Simulation summary

1. CaZn₂ [Imma, orthorhombic], r2SCAN structure, axes a < b < c: HSE06 ballistic conductance per unit area across the (111) plane 0.515 ×10¹⁵ S/m²